First-principles data

## Si–N bond-breaking reaction between H3PO4 and Si(OH)2-NH in the Si3N4 model ring Si(OH)2NH(SiH2NH)2 under aqueous conditions, explicit solvation by 3 further H2O, 1 mol dm⁻³ etchant, by an associative mechanism
PBE0-D3(BJ)/SMD//B3LYP-D4 results
remark: this method missed its lab check; ωB97M-V's Si-N barriers are far below those from measured etch rates
Gibbs free energy barrier at 25 °C (largest rise from the reactants or any preceding minimum): 27.3 kJ/mol
log10(k_Eyring/s⁻¹) per bond at 25 °C with 1 mol/L etchant: 8.0

## water-induced splitting of the Si–N linkage of Si(NH2)2F-NHSiH3 (a molecular model of silicon nitride) in aqueous media, 1 further explicit water, in pure water, associative path
ωB97M-V/C-PCM//B3LYP-D4 results
remark: this method missed its lab check; ωB97M-V's Si-N barriers are far below those from measured etch rates
Gibbs free energy barrier at 25 °C (largest rise from the reactants or any preceding minimum): 76.8 kJ/mol
log10 k (Eyring, per bond, k in s⁻¹, 25 °C, pure water): -0.7

## Si(GeH3)3-GeH3 + H2O2 reaction in water (Si–Ge bond oxidation, cluster model of SiGe), 3 more waters included explicitly, 1 mol dm⁻³ etchant, oxidation proceeds stepwise
ωB97M-V/C-PCM//B3LYP-D4 results
remark: this method missed its lab check; ωB97M-V's barriers for Ge and SiGe are far above those from measured etch rates
Gibbs free energy barrier at 25 °C (largest rise from the reactants or any preceding minimum): 139.1 kJ/mol
log10(k_Eyring/s⁻¹) per bond at 25 °C with 1 mol/L etchant: -11.6

## Si-O scission by H2F3⁻(aq) in Si(CH3)3-OSi(OH)3 (silylated oxide/low-k cluster model), with 3 extra water molecules treated explicitly, 1 mol L⁻¹ etchant, direct pathway involving no adduct
LC-ωPBE-D3(BJ)/SMD//B3LYP-D4 results
remark: this method missed its lab check
Gibbs free energy barrier at 25 °C (largest rise from the reactants or any preceding minimum): 87.6 kJ/mol
log10(k_Eyring/s⁻¹) per bond at 25 °C with 1 mol/L etchant: -2.6

## the aqueous cleavage of the Si-N bond of SiF-NH at a corner of the cage Si4(NH)6, whose other corners bear H (a cluster model of silicon nitride) by OH⁻, 3 further explicit waters, etchant at 1 mol/L, associative path
ωB97M-V/C-PCM//B3LYP-D4 results
remark: this method missed its lab check; ωB97M-V's Si-N barriers are far below those from measured etch rates
Gibbs free energy barrier at 25 °C (largest rise from the reactants or any preceding minimum): 51.3 kJ/mol
log10(k_Eyring/s⁻¹) per bond at 25 °C with 1 mol/L etchant: 3.8

## cleavage of the Si–N bond of SiF2-NH in cyclic SiF2NH(SiH2NH)2, a cluster model for silicon nitride, by aqueous OH⁻, 3 additional explicit water molecules, 1 M etchant, associative pathway, not the lowest path found
LC-ωPBE-D3(BJ)/SMD//B3LYP-D4 results
remark: this method missed its lab check; ωB97M-V's Si-N barriers are far below those from measured etch rates
Gibbs free energy barrier at 25 °C (largest rise from the reactants or any preceding minimum): 62.1 kJ/mol

## Ga(OH)2(H2O)-AsH2 + H2O2 reaction in water (Ga–As bond oxidation, cluster model of GaAs), microsolvated by 2 additional H2O, etchant at 1 M, multistep oxidative route, not the lowest identified
ωB97M-V/C-PCM//B3LYP-D4 results
remark: this method missed its lab check; probably too high, as this functional overestimates saddles with a long O-O bond; the metal has fewer neighbors than in many solids, so may react far more easily than its film; the metal may hold too few waters; ωB97M-V's barriers on metals are below measured ones
Gibbs free energy barrier at 25 °C (largest rise from the reactants or any preceding minimum): 120.2 kJ/mol

## the aqueous cleavage of the Si-N bond of Si(OH)2F-NHSiH3 (a cluster model of silicon nitride) by water, 3 further explicit waters, in pure water, associative path
r2SCAN-D4/SMD//B3LYP-D4 results
remark: this method missed its lab check; ωB97M-V's Si-N barriers are far below those from measured etch rates
Gibbs free energy barrier at 25 °C (largest rise from the reactants or any preceding minimum): 42.5 kJ/mol
log10 k (Eyring, per bond, k in s⁻¹, 25 °C, pure water): 5.4

## the aqueous cleavage of the Si-O bond of Si(OH)2F-OSiH3 (a cluster model of SiO2) by acid hydrolysis with H3O⁺, 1 further explicit water, etchant at 1 mol/L, associative path
LC-ωPBE-D3(BJ)/SMD//B3LYP-D4 results
remark: this method missed its lab check; a structure keeps a stray imaginary mode; with so few waters the separated reactants lie too high, so the etchant seems too reactive
Gibbs free energy barrier at 25 °C (largest rise from the reactants or any preceding minimum): 84.1 kJ/mol
log10(k_Eyring/s⁻¹) per bond at 25 °C with 1 mol/L etchant: -1.9

## HF2⁻-induced Si–Si bond breaking in water at SiF-Si underneath the dimer of the H-passivated Si9 cage mimicking Si(100), explicit solvation by 3 further H2O, 1 mol dm⁻³ etchant, by an associative mechanism
r2SCAN-D4/SMD//B3LYP-D4 results
remark: this method missed its lab check; rough, as its top isn't a saddle; B3LYP-D4 and ωB97M-V disagree, so the saddle may be misplaced
Gibbs free energy barrier at 25 °C (largest rise from the reactants or any preceding minimum): 70.0 kJ/mol
log10(k_Eyring/s⁻¹) per bond at 25 °C with 1 mol/L etchant: 0.5

## aqueous cleavage of the Si-O bond of SiF3-OSO2OH (a cluster model of SiO2 in sulfuric acid) by water, model with 3 extra explicit waters, reacting associatively in pure water
LC-ωPBE-D3(BJ)/SMD//B3LYP-D4 results
remark: this method missed its lab check
Gibbs free energy barrier at 25 °C (largest rise from the reactants or any preceding minimum): 19.4 kJ/mol
log10 k (Eyring, per bond, k in s⁻¹, 25 °C, pure water): 9.4

## NH3-aided attack of water that breaks the Ge–Ge bond of the Ge cluster model GeH2(GeH3)-GeH3 in the aqueous phase, with 3 extra water molecules treated explicitly, 1 mol L⁻¹ etchant, direct pathway involving no adduct
ωB97M-V/C-PCM//B3LYP-D4 results
remark: this method missed its lab check; ωB97M-V's barriers for Ge and SiGe are far above those from measured etch rates
Gibbs free energy barrier at 25 °C (largest rise from the reactants or any preceding minimum): 148.2 kJ/mol
log10(k_Eyring/s⁻¹) per bond at 25 °C with 1 mol/L etchant: -13.2